At the DFT-LDA level, LiS2Y in I41/amd shows an E_f of -2.0 eV per atom.
At the HSE level, Pd_Co in CoSn2 in I4/mcm (1 out of 8) shows a density of electronic states g(E) within roughly 0.4 eV on either side of the Fermi level of 0.347 states/eV per atom.
According to BEEF-vdW, As substituting for Se (next to 2 Hg and 2 Zn) in CdHg2Zn2Se5 in F222 (1 in 15) (remark: doubtful: it includes the strain energy of another functional's geometry) has an energy of substitution of 1.5 eV.
At the r²SCAN+rVV10 level, Chevrel-phase BiMo6Se8 shows a density of electronic states g(E) within roughly 0.4 eV on either side of the Fermi level of 0.365 states/eV per atom.
According to r²SCAN, PbSn5Te6 in C2/m has an E_f of -0.3 eV per atom.
At the r²SCAN level, Hf4MgO10Zn in Amm2 shows a mean interatomic distance between zinc and its 6 nearest neighbouring atoms of 2.183 Å.
At the GGA-PBEsol level, a (110)-oriented surface of AcO6OsRb2 in Fm-3m (t_film = 9.2 Å) shows a computed bandgap of 0.0 eV.
According to GGA-PBEsol, F_N in c-N4Zr3 in I-43d (1 out of 16) has an energy of substitution of -0.9 eV.
At the GGA-PBEsol level, Sr_Sc in thortveitite (O7Sc2Si2) (1 out of 6) shows an energy of substitution of 3.8 eV.
At the HSE level, the (10-10) surface of Sc3Pt4In in R-3m (4.0 Å film) (remark: doubtful: it includes the strain energy of another functional's geometry) shows a γ_surf of 1.5 J/m².
According to r²SCAN, a (110)-oriented surface of Nb3V in Fm-3m (t_film = 6.8 Å) has an avg. NN distance r_NN of 2.732 Å, a z_max − z_min of the slab's atomic positions of 4.507 Å and a min. internuclear distance of 2.662 Å.
At the DFT-LDA level, a (100)-oriented surface of O3SrTc in C2/m (t_film = 6.1 Å) shows a computed bandgap of 0.7 eV.
According to HSE, Ag_Pd in H4Na2Pd in I4/mmm (1 out of 4) has a computed largest spacing between adjacent energy levels near the Fermi level of 2.327 eV and a computed electronic gap between occupied and empty levels of 0.000 eV.
According to SevenNet-0 (machine-learned potential), CSi6Sn5 in C2 has an E_f of 0.3 eV per atom.
According to HSE, FrRbK2Br2Cl2 in P2/m has an enthalpy of mixing ΔH_mix from the P2/m end members FrRbK2Cl4 and FrRbK2Br4 of 4.509 meV/atom.
At the HSE level, P_Si in MgNa4Se6Si2 in C2 (1 out of 4) (remark: doubtful: it includes the strain energy of another functional's geometry) shows an energy of substitution of 2.3 eV.
At the GGA-PBEsol level, Mo5NbTi in Fmm2 shows a K_0 of 231 GPa.
At the GGA-PBEsol level, the (001) surface of LaSeO3F in P21/m (13.4 Å film) shows an E_vac − E_CBM of 1.5 eV.
According to HSE, a (110)-oriented surface of Al2Au7Mg in I4/mmm (t_film = 8.5 Å) has a work function Φ of 4.6 eV.
At the optPBE-vdW level, the (11-20) surface of MgScAu2 in P63/mmc (11.3 Å film) shows a work function Φ of 4.1 eV.
According to DFT-LDA, Ge_O (1-fold site) in macedonite (O3PbTi) (1 out of 18) has a total spin moment per cell of 1.998 Bohr magnetons and a maximum local spin moment of 1.072 Bohr magnetons.
According to HISS+SOC, a (100)-oriented surface of Ba4BiOP in I4mm (t_film = 5.1 Å) has an ionization energy of 2.0 eV.
At the r²SCAN level, Cs3In2KO8Sc2 in C2/m shows an enthalpy of mixing ΔH_mix from the P2/m end members K2ScInO4 and Cs2ScInO4 of 15.72 meV/atom.
At the r²SCAN+SOC level, Ag_Pd in PdRu3Sc4 in P4/mmm (1 out of 4) shows a density of electronic states g(E) within roughly 0.4 eV on either side of the Fermi level of 0.503 states/eV per atom.